DFT results

| Formula | Space group | Case | Theory | Remark | Result |
|---|---|---|---|---|---|
| NaBC6 | P-6, No. 174 | - | r2SCAN | - | net magnetization 0.00 μ_B/atom |
| BeIr2Fe | Fm-3m, No. 225 | neutral V_Fe | r2SCAN | - | vacancy-induced change in total magnetic moment -6.53 μ_B |
| Ta2MgN | P6_3/mmc, No. 194 | - | r2SCAN | - | net magnetization 0.00 μ_B/atom |
| Y4Ca5Ge10 | Amm2, No. 38 | - | r2SCAN | - | volume per atom 23.4 A^3/atom |
| Ti5SiSb3 | P6_3/mcm, No. 193 | O_i | r2SCAN | - | single-atom oxygen binding energy in the host 1.86 eV; ΔV on adding one O atom 13.6 Å^3; change in total magnetic moment of the cell on adding one O atom 0.00 μ_B |
| LiHF2 (lithium bifluoride) | R-3m, No. 166 | - | r2SCAN | - | shear modulus of elasticity 19 GPa; Young's modulus (Y) 50 GPa |
| Ti3SiC (130) surface | Cmcm, No. 63 | - | r2SCAN | on (130), next to Ti | ΔE‡_diss(H2*, r²SCAN) 0.11 eV; TS energy for H2 bond scission calculated with the r2SCAN meta-GGA -0.40 eV |
| ReFe2Si | I4/mmm, No. 139 | - | r2SCAN | - | ρ_calc 11.16 g/cm³; cohesive energy of the solid 5.31 eV atom⁻¹; density of states at the Fermi level 0.733 per eV per atom |
| TeS2 (tellurium disulfide) | P-3, No. 147 | - | rev-vdW-DF2 | - | volume per atom 24.8 A^3/atom |
| LuGe2 (021) surface | Cmcm, No. 63 | - | r2SCAN | - | work function Φ 4.50 eV |
| Pt3Ni2Ti4 | Cmmm, No. 65 | - | r2SCAN | the magnetic order is undecided | net magnetization 0.14 μ_B/atom |
| Sr2PdHO2 | Immm | - | r²SCAN+rVV10 | - | bulk modulus K 101 GPa |
| Ca2Ge | Fm-3m | interstitial H | r2SCAN | - | ΔV on adding one H atom -1.3 Å^3; change in total magnetic moment of the cell on adding one H atom 0.00 μ_B |
| Sc3Ge2Te | Pmmn, No. 59 | - | r²SCAN+rVV10 | - | net magnetization 0.00 μ_B/atom |
| InSiO6As | C2, No. 5 | - | HSE06 | - | calculated E_gap 4.78 eV |
| Mo2PtN3 (10-10) surface | P-6m2, No. 187 | - | r2SCAN | - | E_surf 2.41 J/m² |
| RuP | P213 | (111) surface | RPBE | - | RPBE adsorption energy of H -0.53 eV |
| GdCu8Mg3Si4PTe3Se12 | Pm | - | HSEsol | - | volume per atom 22.7 A^3/atom |
| Ni8PdPt3Ir4O32 | Pmmm | - | r2SCAN | - | enthalpy of formation -0.82 eV atom⁻¹ |
| UPdMgO6 | P312, No. 149 | - | r2SCAN | - | ρ_calc 7.11 g/cm³; energy above the convex hull of competing phases 84 meV per atom; cohesive energy of the solid 5.37 eV atom⁻¹ |
| MgCa2TeSe2 (010) surface | Immm, No. 71 | - | r²SCAN+rVV10 | - | E_surf 0.62 J/m² |
| CoFe6Mn (10-11) surface | R-3m, No. 166 | - | r2SCAN | - | E_surf 2.49 J/m² |
| Sc8Se3S4 | C2/m, No. 12 | - | r2SCAN | - | shear modulus of elasticity 47 GPa; Young's modulus (Y) 119 GPa |
| CuGaPb2 | I4/mcm | - | r2SCAN | - | enthalpy of formation 0.09 eV atom⁻¹ |
| SnCs2S3 | C2/c, No. 15 | - | r2SCAN | - | enthalpy of formation -1.11 eV atom⁻¹ |
| Ti2MgN | P-3m1, No. 164 | - | r2SCAN | the magnetic order is undecided | net magnetization 0.05 μ_B/atom |
| BeSrBa2O4 | P2_1/c, No. 14 | - | r²SCAN+rVV10 | - | ρ_calc 5.53 g/cm³; energy above the convex hull of competing phases 22 meV per atom; cohesive energy of the solid 5.66 eV atom⁻¹ |
| AlOsRu6Zr6 | R-3, No. 148 | - | r2SCAN | - | calculated E_gap 0.00 eV |
| YbIr2Ge2 | P4/nmm | (001) surface | r2SCAN | - | E_surf 1.40 J/m² |
| NbNaN2 | Pna2_1, No. 33 | - | r2SCAN | - | shear modulus of elasticity 36 GPa; Young's modulus (Y) 92 GPa |
| AlCa3LiAs2S2 | P2_1/c, No. 14 | - | r²SCAN+rVV10 | - | volume per atom 21.8 A^3/atom |
| AgNdCl4 | P4/nbm, No. 125 | - | r²SCAN+rVV10 | - | shear modulus of elasticity 9 GPa; Young's modulus (Y) 26 GPa |